Simulation summary

AmCsSe₂ (P6₃/mmc)
functional: r²SCAN+rVV10
N(E_F) with SOC: 0.68 per eV per atom

NiTa₄B (P4/mcc)
functional: r2SCAN
N(E_F) with SOC: 0.45 per eV per atom
atomisation energy per atom including spin-orbit effects: 7.21 eV atom⁻¹

Pd5Au5In2 (C2/m)
functional: r2SCAN
N(E_F) with SOC: 0.34 per eV per atom

Zn₆AuAg (P6̄m2)
functional: r2SCAN
N(E_F) with SOC: 0.21 per eV per atom

Ir₅HfSc₂B₂ (P4/mbm)
functional: r2SCAN
N(E_F) with SOC: 0.21 per eV per atom
atomisation energy per atom including spin-orbit effects: 6.78 eV atom⁻¹

C15 Pt₂Na
functional: r2SCAN
N(E_F) with SOC: 0.41 per eV per atom
atomisation energy per atom including spin-orbit effects: 4.19 eV atom⁻¹

Sr2Ag2Sn3 (C2/m)
functional: r2SCAN
N(E_F) with SOC: 0.48 per eV per atom

PtCrRhO6 (P-31c)
functional: r2SCAN
N(E_F) with SOC: 0.53 per eV per atom
atomisation energy per atom including spin-orbit effects: 4.62 eV atom⁻¹

Ir₂La₂AsPO₂ (P4mm)
functional: r2SCAN
N(E_F) with SOC: 0.30 per eV per atom

Pt₅TiSb (P4/mmm)
functional: r2SCAN
N(E_F) with SOC: 0.77 per eV per atom

AuNi₂ (Fd3̄m)
functional: r2SCAN
N(E_F) with SOC: 0.80 per eV per atom

ZnNi₁₄Ta (P4/mmm)
functional: r2SCAN
N(E_F) with SOC: 0.99 per eV per atom
atomisation energy per atom including spin-orbit effects: 4.64 eV atom⁻¹

Nb₂Te (C2/m)
functional: r2SCAN
N(E_F) with SOC: 0.49 per eV per atom

IrTiGe (Ima2)
functional: r2SCAN
N(E_F) with SOC: 0.68 per eV per atom

Sn₆Ir₄Sc (I4̄2m)
functional: r2SCAN
N(E_F) with SOC: 0.28 per eV per atom

TaHfB₄ (Immm)
functional: r2SCAN
N(E_F) with SOC: 0.22 per eV per atom
atomisation energy per atom including spin-orbit effects: 7.26 eV atom⁻¹

Au₄PdTi (P2₁/m)
functional: r2SCAN
N(E_F) with SOC: 0.55 per eV per atom

GaInAu₂Sr (P4/nmm)
functional: r2SCAN
N(E_F) with SOC: 0.42 per eV per atom

NiBa₂Sb₂ (Ibam)
functional: r²SCAN+rVV10
N(E_F) with SOC: 0.84 per eV per atom

Sn₂RhMgLa (P4/nmm)
functional: r2SCAN
N(E_F) with SOC: 0.41 per eV per atom

AgCuBa₂Sb₂ (P6̄m2)
functional: r²SCAN+rVV10
N(E_F) with SOC: 0.017 per eV per atom

InIr₂Mg₃La₃ (P6̄2m)
functional: r2SCAN
N(E_F) with SOC: 0.68 per eV per atom

Au₃NiAs₈ (R3̄)
functional: r2SCAN
N(E_F) with SOC: 0.42 per eV per atom

Rb2TmTe3O12 (R-3m)
functional: r2SCAN
remark: 4f levels left out
N(E_F) with SOC: 0.32 per eV per atom

RuLa₄Sb (P2₁/m)
functional: r2SCAN
N(E_F) with SOC: 0.79 per eV per atom

Re₂Yb₃O₁₀ (C2/m)
functional: r2SCAN
N(E_F) with SOC: 0.98 per eV per atom

HfScBa₂S₆ (Fm3̄m)
functional: r²SCAN+rVV10
N(E_F) with SOC: 0.40 per eV per atom

AlPt₂Y₂ (C2/c)
functional: r2SCAN
N(E_F) with SOC: 0.69 per eV per atom
atomisation energy per atom including spin-orbit effects: 5.63 eV atom⁻¹

Y₃Te₄ (I4/mmm)
functional: r²SCAN+rVV10
N(E_F) with SOC: 0.29 per eV per atom

GaMnIr₂ (P4/mmm)
functional: r2SCAN
N(E_F) with SOC: 0.40 per eV per atom

ErAu (Pm-3m)
functional: r2SCAN
N(E_F) with SOC: 0.46 per eV per atom

IrFe₄Cr (F4̄3m)
functional: r2SCAN
N(E_F) with SOC: 0.47 per eV per atom
atomisation energy per atom including spin-orbit effects: 4.72 eV atom⁻¹